compound  symmetry  system  method  remark  result
trigonal MoTaSe2Te2  P3m1  biaxial ε_∥ = -1.6%, (0001) plane  PBEsol+DMFT  -  largest local d moment surviving at long times in the paramagnet 0.049 μB; max. instantaneous d moment 1.778 μB; quasiparticle mass renormalization 1.002
MgZnO2  R-3m  -0.8% uniaxial strain along [0001]  PBEsol  -  volume per atom 9.5 Å³ per atom
tetragonal ordered Co2NiAl0.5In2.5  I4/mmm  -  PBEsol+SOC  doubtful: it includes the strain energy of another functional's geometry  energy of mixing ΔE_mix (reference states: Co2NiAl3 and Co2NiIn3, both in space group P4/mmm) 24.59 meV/atom
monoclinic HfLi2BaSe3S  Cm  -  BEEF-vdW  -  m_e* 0.89 m₀
cubic PdCuV6  Pm-3  -  SCAN  -  N(E) within ~0.2 eV of E_F 1.258 states/eV per atom
orthorhombic AuNaRbAs  Ama2  -  r2SCAN+D4  -  wavenumber of the lowest-lying optical phonon at the Brillouin zone centre (negative if imaginary) 43.55 cm-1; relative permittivity ε_r (electronic contribution, averaged over directions) 7.442; mean long-wavelength refractive index 2.728
B3 BeS  -  biaxial ε_∥ = -3%, (001) plane  r2SCAN  -  volume per atom 13.9 Å³ per atom
rhombohedral AlScO3  R-3  -  PET-OMat-S (machine-learned potential)  -  wavenumber of the lowest-lying optical phonon at the Brillouin zone centre (negative if imaginary) 226.4 cm-1; isotropic average of the lattice thermal conductivity tensor at 300 K 12.50 W/m-K; κ_L (⊥ c, 300 K) 12.64 W/m-K; lattice thermal conductivity κ_L along c at 300 K 12.21 W/m-K; mean κ_lat of the monoisotopic crystal at T = 300 K 12.51 W/m-K
tetragonal ordered Mg0.75Zn0.25O  P4/nmm  biaxial ε_∥ = -1.5%, (001) plane  PBEsol  -  ΔE vs. the undeformed cell 4.498 meV/atom; average in-plane stress (tensile positive) -5.193 GPa
BaMg2S3  Immm  -  PBEsol  -  volume per atom 22.5 Å³ per atom
hexagonal NiPtCo4  P6/mmm  6 GPa  EAM (force field)  -  volume per atom 11.2 Å³ per atom
tetragonal GaCuMg4  I422  (100)-plane biaxial strain: +3%, cell clamped out of plane  r2SCAN  -  N(E) within ~0.2 eV of E_F 0.345 states/eV per atom; ΔE vs. the undeformed cell 11.64 meV/atom; average in-plane stress (tensile positive) 3.130 GPa
rhombohedral ordered Mg0.4Cd0.6S  R-3m  biaxial ε_∥ = +1%, (10-10) plane  r2SCAN  without LO-TO splitting  ω_max(Γ) 361 cm-1
trigonal ordered Cs0.5Rb1.5KAs  P3m1  -  PET-OMAD-S (machine-learned potential)  -  VRH shear modulus G 6.99 GPa; Young's modulus (Voigt–Reuss–Hill average) 17.71 GPa; elastic constant C11 23.11 GPa; elastic constant C12 9.27 GPa; elastic constant C13 6.22 GPa; elastic constant C33 24.65 GPa
monoclinic LaSrI5  C2/c  -  PET-OMat-S (machine-learned potential)  -  volume per atom 40.1 Å³ per atom
monoclinic ordered Ba0.5Sr0.5In2O4  Pm  -  MACE-MPA-0 (machine-learned potential)  -  bulk modulus B_0 93 GPa